Computed values

Task: estimate the vdW-DF3-opt2 result for a (10-10)-oriented Sc<sub>2</sub>Pt<sub>3</sub>Sn surface [P-3m1, #164] (4.0 Å thick film) (remark: doubtful).
Answer: DOS near E<sub>F</sub> (about ±0.2 eV) 0.596 states/eV per atom

Task: estimate the PBE0 result for the V<sub>B</sub><sup>0</sup> defect (site 1 of 3) in Ga<sub>2</sub>Al<sub>2</sub>B<sub>3</sub>P<sub>7</sub> [Cm, #8] (42-atom simulation cell) (remark: doubtful: the moment doesn't fit the electron count, so bands are partly filled on this k-mesh).
Answer: calculated occupied-unoccupied gap 0.000 eV, net magnetic moment of the simulation cell (spin only) 1.5 μ_B and maximum local spin moment 0.230 μ_B

Task: estimate the r²SCAN+rVV10 result for the V<sub>W</sub><sup>0</sup> defect (site 2 of 2) in CuInW<sub>2</sub>O<sub>8</sub> [P2, #3] (24-atom supercell, referenced to the pure elements).
Answer: formation energy E<sub>f</sub> 12.66 eV

Task: estimate the HSE06 result for the Co<sub>Ge</sub> defect in rutile germanium(IV) oxide (1 out of 8).
Answer: calculated occupied-unoccupied gap 1.736 eV, net magnetic moment of the simulation cell (spin only) 1 μ_B and maximum local spin moment 0.972 μ_B

Q: What does r²SCAN give for TiMnPd<sub>6</sub>Zn<sub>8</sub> [I4/mmm, #139] (remark: doubtful)?
A: The crystallographic density D<sub>x</sub> is 9.211 g/cm^3, the average nearest-neighbor distance ⟨d<sub>NN</sub>⟩ is 2.632 Å, the cell parameter a is 4.329 Å, the c lattice constant is 24.32 Å, the average bond length from Mn to its 14 closest atoms is 2.860 Å and the average bond length from Ti to its 14 closest atoms is 2.860 Å.

Q: What does TM give for the (010) facet of iron pernitride (FeN<sub>2</sub>) [Pnnm, #58] (6.8 Å thick film)?
A: The calculated band gap is 0.00 eV.

Q: What does PBEsol give for a (101)-oriented EuFe<sub>2</sub>P<sub>2</sub> surface [I4/mmm, #139] (7.1 Å thick film)?
A: The net magnetization is 1.50 μ_B/atom.

Q: What does HSE06 give for the V<sub>Zr</sub><sup>0</sup> defect in HfZrTaSi<sub>6</sub> [P2, #3] (36-atom simulation cell)?
A: The DOS near E<sub>F</sub> (about ±0.4 eV) is 0.265 states/eV per atom.

Q: What does PET-OMat-S (machine-learned potential) give for helvine (Be<sub>3</sub>Mn<sub>4</sub>Si<sub>3</sub>O<sub>12</sub>S) (remark: not the ground state)?
A: The isotropic aggregate V<sub>P</sub> is 7.367 km/s, the shear sound speed (polycrystalline) is 3.765 km/s and the θ<sub>D</sub> from the mean sound velocity is 536.3 K.

Q: What does LDA give for the V<sub>Sc</sub><sup>0</sup> defect (site 2 of 2) in Sc<sub>4</sub>In<sub>3</sub>N<sub>7</sub> [Immm, #71] (28-atom supercell, referenced to the pure elements) (remark: doubtful: it includes the strain energy of another functional's geometry)?
A: The formation energy E<sub>f</sub> is 9.50 eV.

Task: estimate the PBEsol result for In2CrTeO8 [Cmmm] (remark: without LO-TO splitting).
Answer: maximum zone-center phonon frequency (no LO-TO splitting) 743 1/cm

Q: What does DD-RSH-CAM give for the Te<sub>Br</sub> defect (site 1 of 2) in Cs<sub>4</sub>HBr<sub>3</sub> [Cmmm, #65] (8.33% Te doping)?
A: The calculated occupied-unoccupied gap is 3.148 eV, the net magnetic moment of the simulation cell (spin only) is 1 μ_B and the maximum local spin moment is 0.593 μ_B.

Task: estimate the LDA result for the V<sub>Hf</sub><sup>0</sup> defect (next to 6 Se) in Hf<sub>3</sub>Zr<sub>2</sub>S<sub>6</sub>Se<sub>4</sub> [P3m1, #156] (45-atom simulation cell) (remark: doubtful: the moment doesn't fit the electron count, so bands are partly filled on this k-mesh).
Answer: net magnetic moment of the simulation cell (spin only) 1.017 μ_B and maximum local spin moment 0.153 μ_B

Task: estimate the PET-OMat-S (machine-learned potential) result for CsKHf<sub>2</sub>Te<sub>4</sub> [Pm, #6].
Answer: ΔH<sub>mix</sub> relative to KHfTe<sub>2</sub> (R3m) and CsHfTe<sub>2</sub> (R3m) 8.713 meV atom⁻¹

Q: What does HISS give for Rh<sub>9</sub>BiP<sub>5</sub> [P1, #1] (middle pair)?
A: The DOS near E<sub>F</sub> (about ±0.4 eV) is 0.227 states/eV per atom.

Task: estimate the r²SCAN result for the (110) facet of lithium magnesium nitride (LiMgN) [F-43m, #216] (5.3 Å thick film).
Answer: EA 2.89 eV